{"compound": "monoclinic IGZO (InGaZnO4)", "space_group": "P2/m", "system": "Ga self-interstitial (Ga_i), no cation disorder, net spin moment 0 μB in charge state +3 and 1 μB in charge state +2, charge state +3 being a metastable configuration", "method": "DFT (r2SCAN)", "remark": "the same atoms are lower as another defect; one charge is never the lowest (negative U); from an extrapolated curve; such values missed their lab check", "E(q = +2, Req of q = +3) − E(q = +2, Req of q = +2) [eV]": 0.71, "S (q = +2, from the q = +3 geometry)": 21}
{"compound": "otherwise H-covered Si(001)-2×1", "system": "reaction SiCl4(g) → SiCl3* + Cl* (dissociative adsorption; SiCl3 goes to the Ge atom and Cl to the Si atom) at the two atoms of one dimer (bare Si and bare Ge), 2.36 nm² cell", "method": "transition-state theory on HSE06-D3(BJ)//r2SCAN+rVV10", "remark": "r2SCAN+rVV10 missed its lab check on barriers", "log10[k(800 °C)/s⁻¹], starting from the adsorbed state": 10.3, "log10[k(1000 °C)/s⁻¹], starting from the adsorbed state": 10.5}
{"compound": "HfO2 glass", "system": "reaction Hf-O + NH3 → Hf-NH2 + H-O of one molecule with one Hf-O bond, bond selected as typical, Hf–O distance 2.25 Å, first shell of 6 O for the attacked Hf and 3 Hf for the leaving O, Hf–O–Hf angles involving the bond 106°, 140°", "method": "r2SCAN on r2SCAN+rVV10 geometries", "remark": "not checked against measurements; a learned potential made the glass; other bonds change too; the search is unsure in glasses with a metal", "relative energy ΔE of the reactant complex (free gas + empty glass = 0) [eV]": 0.99}
{"compound": "pair of neutral He and Re atoms in vacuum", "system": "lowest electronic state found, interaction energy divided by the bare nuclear Coulomb repulsion", "method": "scalar-relativistic r2SCAN", "remark": "not checked against measurements; lacks spin-orbit coupling, which matters here", "screening function Φ(R = 0.6 Å)": 0.0397, "screening function Φ(R = 0.7 Å)": 0.0273, "screening function Φ(R = 0.8 Å)": 0.0191, "screening function Φ(R = 0.9 Å)": 0.0134, "screening function Φ(R = 1 Å)": 0.00943, "screening function Φ(R = 1.1 Å)": 0.00661}
{"compound": "the gas-phase dissociative electron attachment e⁻ + Si(NHtBu) → Si⁻ + NHtBu", "method": "PBE0-D3(BJ)//ωB97X-D3(BJ)", "remark": "not checked against measurements", "minimum energy thermochemically required for the reaction at 0 K [eV]": 2.69}
{"compound": "bare tungsten(110)", "system": "reaction HfCl4 → HfCl3* + Cl* at a full inhibitor layer of 2,2,6,6-tetramethyl-3,5-heptanedione (enol) (bound by Hthd → C11H19O2* + ½ H2; 1.3 per nm²), less one molecule per cell,, in-plane cell area 1.48 nm², pressure of the gas 10 Pa", "method": "transition-state theory on r2SCAN+rVV10", "remark": "not checked against measurements; with estimated vibrations", "Arrhenius activation energy for reaction from the adsorbed state (250 °C) [eV]": 0.29, "log10 of the pre-exponential factor for the reaction from the adsorbed state in s⁻¹ at 250 °C": 13.1, "log10 of the first-order rate constant for reaction of the adsorbed species, in s⁻¹, at 250 °C": 10.3, "log10(k_rev/s⁻¹) at 250 °C": 11.1, "log10(forward TOF / s⁻¹) at 250 °C, without the back reaction": 4.1}
{"compound": "Al/Sc-terminated Al3Sc(111) with one Sc atom 0.2 Å below the surface replaced by Rh", "method": "r2SCAN+rVV10 on rescaled rev-vdW-DF2 geometries", "remark": "the same calculation in rev-vdW-DF2 missed its lab check on pure metals", "E_f(Rh_Sc) with respect to solid Rh and Sc [eV]": 0.16, "impurity segregation energy, E(this site) − E(same site type 4.9 Å deep) [eV]": -0.95}
{"compound": "amorphous indium zinc oxide with an atomic In:Zn ratio of 1:3", "system": "O atom (bonded to 4 Zn; 3.45 Å from the defect) at an O vacancy (charge 0; the missing O was bonded to 4 Zn; nearest metals Zn at 1.5 Å, Zn at 1.9 Å, Zn at 2.2 Å, Zn at 2.3 Å and Zn at 3.3 Å)", "method": "HSE06 on r2SCAN geometries", "remark": "such values missed their lab check; a learned potential made the glass; includes a lasting rearrangement of the glass", "¹⁷O C_Q [MHz]": 2.10}
{"compound": "PdAl2", "space_group": "Fm-3m", "method": "r2SCAN + spin-orbit coupling", "remark": "not checked against measurements", "product of bulk resistivity and electron mean free path, ρ₀λ, for constant mean free path [×10⁻¹⁶ Ω m²]": 7.91}
{"compound": "solid Pr(C5HMe4)3 (C5HMe4 has SMILES Cc1c(C)c(C)[cH-]c1C)", "system": "molecular crystal, space group R-3, Z = 2 in the primitive cell", "method": "rev-vdW-DF2", "remark": "this method missed its lab check on differences between like compounds", "zero-point energy difference (gas − solid) [kJ/mol]": -3.6}
{"compound": "bare molybdenum(110)", "system": "reaction MoO2Cl2 → MoO2Cl2* (between the inhibitors) at a full inhibitor layer of ethanol (bound by EtOH → C2H5O* + ½ H2; 5.9 per nm²), 1.54 nm² periodic slab model", "method": "r2SCAN+rVV10", "remark": "not checked against measurements; the inhibitors move aside, over an unknown barrier", "ΔE_rxn (separated reactants → adsorbed products) [eV]": -3.47}
{"compound": "4H-silicon carbide", "system": "complex of an O interstitial defect and As on the Si site (O_i–As_Si), energetically preferred configuration in each charge state", "method": "hybrid DFT (HSE06)", "remark": "not checked against measurements", "lowest principal value of the elastic dipole tensor for q = -1, EF = E_VBM (positive = expansive) [eV]": 13.5, "intermediate principal value of the elastic dipole tensor (positive = expansive) for charge state -1, Fermi level at the VBM [eV]": 14.9, "highest principal component of the elastic dipole tensor, P_max (charge state -1, Fermi level at the valence band maximum, positive for expansion of the host) [eV]": 21.2}
{"compound": "pristine wurtzite ZnO(10-10)", "system": "reaction Zn* + 2 HCl(g) + CH3CN(g) → Zn vacancy holding 2 H + ZnCl2(CH3CN)(g) at a top Zn atom (originally bonded to 3 O), in-plane supercell area: 1.34 nm2", "method": "rev-vdW-DF2//r2SCAN+rVV10", "remark": "not checked against measurements", "overall reaction energy per removed atom [eV]": -1.77}
{"compound": "gas-phase ion-pair formation e⁻ + WCp2H → WCp2⁺ + H⁻ + e⁻", "method": "PBE0-D3(BJ)//ωB97X-D3(BJ)", "remark": "not checked against measurements", "minimum energy thermochemically required for the reaction at 0 K [eV]": 8.13}
{"compound": "Mo3Sb7", "space_group": "Im-3m", "system": "r2SCAN structure", "method": "LAK", "product of bulk resistivity and electron mean free path, ρ₀λ, for constant mean free path [×10⁻¹⁶ Ω m²]": 22.4}
{"compound": "gaseous InClI", "system": "name: chloroiodoindium", "method": "ωB97M-V//ωB97X-D3(BJ)", "weight of In-centered 5s orbitals in the relaxed anion's excess-electron orbital [%]": 38, "weight of I-centered 5p orbitals in the relaxed anion's excess-electron orbital [%]": 32, "weight of In-centered 5p orbitals in the relaxed anion's excess-electron orbital [%]": 14, "weight of Cl-centered 3p orbitals in the relaxed anion's excess-electron orbital [%]": 13, "√⟨r²⟩ of the excess-electron orbital at the anion's equilibrium structure [Å]": 2.5}
{"compound": "an O vacancy near the interface of amorphous Al2O3 on amorphous SiO2", "system": "0.6 Å into the amorphous Al2O3 from interface 1, total charge 0, reaction: the O vacancy + H2 → 2 H on its cations", "method": "HISS", "remark": "one path at one site in one model; not checked against measurements", "ETS − EIS [eV]": 0.85, "reverse barrier [eV]": 2.04, "reaction energy (negative = exothermic) [eV]": -1.20}
{"compound": "MgO", "space_group": "Fm-3m", "system": "vacancy of Mg next to interstitial H, charge +1, spin 1, about Cs symmetry, nucleus: Mg with 6 O at 2.00 to 2.23 Å, 4.81 Å from the atom with the most spin", "method": "hybrid DFT (HSE06)", "remark": "HSE06, which gave the structure, may spread the hole too far", "e²qQ/h for ²⁵Mg [MHz]": 4.92, "nuclear quadrupole coupling asymmetry η": 0.05, "local spin population from Voronoi analysis [electrons]": 0.005, "Ns↑ − Ns↓ in the atom's PAW sphere [electrons]": -0.002, "Nd↑ − Nd↓ in the atom's PAW sphere [electrons]": 0.002}
{"compound": "reaction Ru(C2H5)Cp(CO)2* → Ru(C2H4)Cp(CO)2* + H* on Ru(0001)", "method": "harmonic transition-state theory on optB88-vdW//rev-vdW-DF2", "remark": "the same calculation in rev-vdW-DF2 missed its lab check on barriers", "log10 k_fwd (s⁻¹) at 200 °C": 6.4, "log10 k_fwd (s⁻¹) at 300 °C": 7.6, "log10 k_fwd (s⁻¹) at 400 °C": 8.4, "log10 of the backward rate constant in site⁻¹ s⁻¹ at 300 °C and unit coverages": -6.2, "log10 of the reactive sticking probability at 300 °C": 0.0}
{"compound": "180° domain wall parallel to (11-20) in Ga0.750Sc0.250N (wurtzite, P6_3mc)", "system": "a-plane (armchair) inversion domain boundary, one random occupation of 240 lattice sites", "method": "r2SCAN+rVV10", "remark": "not checked against measurements", "domain wall energy per unit area [mJ/m²]": 301, "mean DW migration barrier, planar wall, per step [mJ/m²]": 210}
{"compound": "reaction Ni(acac)2(g) + AlI3(g) + 5/2 H2(g) → NiAl(s) + 2 CH3CCC(CH3)O(g) + 2 H2O(g) + 3 HI(g)", "system": "acac: acetylacetonate", "method": "CCSD(T) with measured sublimation enthalpies and rev-vdW-DF2's formation energy of the solid", "ΔHr at 298 K [eV]": 4.92}
{"compound": "clean (110)-oriented RuAl surface", "system": "Cl atom (bonded to Al and 2 Ru of the surface) of reacted AlMeCl2 (split into CH3AlCl (on Ru) and Cl (on Al and Ru)), surface concentration Γ = 1.00 nm⁻²", "method": "RPBE ΔSCF on r2SCAN+rVV10 geometries", "remark": "its lab check passed, but had no case like this; other products may be lower", "Fermi-referenced Cl 2p3/2 XPS binding energy calibrated to a single measured peak [eV]": 198.91}
{"compound": "oxygen vacancy (V_O) close to the interface of gallium-terminated GaAs(001) with Al2O3", "system": "0.1 Å into the amorphous Al2O3 from interface 1, the upper cation-terminated (001) face of GaAs against Al2O3, total charge 0, reaction: the O vacancy + H2 → 2 H on its cations", "method": "hybrid DFT (HSE06)", "remark": "one path at one site in one model; not checked against measurements", "energy of the initial state with respect to the neutral site plus free H2 [eV]": 0.59, "transition-state energy, ETS, with the bare neutral site and H2 in the gas phase as the energy zero [eV]": 0.89, "formation energy of the final state from the neutral site and gas-phase H2 [eV]": -0.51}
{"compound": "amorphous Ga-Zn oxide (Ga:Zn = 1:5)", "system": "O atom (bonded to 1 Ga and 2 Zn; 2.92 Å from the defect) at an O vacancy holding one H (charge -1; as H on metal; the missing O was bonded to 4 Zn; nearest metals Zn at 1.4 Å, Zn at 1.6 Å, Zn at 1.8 Å, Zn at 2.2 Å and Zn at 3.6 Å)", "method": "DFT (r2SCAN)", "remark": "not checked against measurements; a learned potential made the glass; metals trap two of the electrons, and in HSE06 such forms are almost never as stable as charge +1; without the cell's charged background, about 0.2 eV higher per unit of positive charge; with the core hole its sign may differ", "initial-state chemical shift of the O 1s binding energy from its mean in the defect-free film [eV]": -0.42, "O 1s binding energy shift in the initial-state approximation, relative to the same atom without the defect [eV]": -0.22}